Calculated properties

DFT (PBEsol) gives ilmenite-type LiNbO3(11-20) surface [R-3, No. 148] (5.2 Å film) an electron affinity of 3.48 eV. Measurements on LiNbO3 (R3c) find an electron affinity of 1.5 eV.
r2SCAN meta-GGA predicts that ordered Cd0.5Hg0.5S0.5Te0.5(11-20) surface [R3m, No. 160] (4.4 Å film) has an electron affinity of 3.82 eV.
DFT (PBE) gives K4BePAs(11-20) surface [R3m, No. 160] (8.5 Å film) an electron affinity of 2.50 eV.
DFT-LDA gives a two-dimensional crystal of CdCl2-type CdBr2 (1 layer) an electron affinity of 4.00 eV.
SCAN gives vacancy-ordered double perovskite Rb2PdCl6(111) surface [Fm-3m, No. 225] (11.4 Å film) an electron affinity of 5.37 eV.
DFT (PBE) gives a (0001)-oriented slab of AlN (about 15 Å thick, with Ga for the outermost Al) an electron affinity of 2.54 eV.
DFT (PBEsol) gives a two-dimensional crystal of ordered In0.5Ga0.5Te0.5Se0.5 (remark: doubtful) an electron affinity of 4.26 eV.
HSE06@PBE predicts that a (110) film of MgZnO2 (about 8 Å thick ({100} on the underlying cubic axes), with Sn for the outermost Zn) has an electron affinity of 2.56 eV.
DFT (PBE) gives a (110) film of YScN2 (about 10 Å thick ({100} on the underlying cubic axes)) an electron affinity of 3.00 eV.
DFT-LDA gives a two-dimensional crystal of CdI2-type SnSe2 (1 layer) an electron affinity of 5.38 eV. Experiment gives SnSe2 (P-3m1) an electron affinity of 5.18 eV (n-type).
r2SCAN meta-GGA predicts that the (010) surface of Li2PdO2 [Immm] (5.7 Å film) has an electron affinity of 2.86 eV.
r²SCAN+rVV10 predicts that a two-dimensional crystal of rhombohedral MoS2 (1 layer) has an electron affinity of 4.23 eV. In the lab, MoS2 (P63/mmc) shows an electron affinity of 4 eV.
PBE0@PBE gives β-Si3N4(0001) surface (4.4 Å film) an electron affinity of 3.70 eV. As measured, Si3N4 (amorphous) has an electron affinity of 2.1 eV.
r2SCAN meta-GGA gives a two-dimensional crystal of ordered In0.5Ga0.5S0.5Se0.5 [R3m, No. 160] (3 layers) (remark: doubtful) an electron affinity of 3.92 eV.
DFT (PBE) gives NaLiSe(110) surface [F-43m, No. 216] (9.2 Å film) (remark: doubtful: the cells may differ in a second way, such as a distortion that only some of them made, so their differences needn't come from the stated change) an electron affinity of 2.07 eV.
r²SCAN+rVV10 gives a two-dimensional crystal of InSb3Se3Te3 [Pm, No. 6] (1 layer) (remark: doubtful) an electron affinity of 4.83 eV.